Q: What does GGA-PBEsol give for a (001)-oriented ZrTiSi₄ surface [#13] (thickness t = 4.3 Å)?
A: The surface energy σ is 2.03 J/m².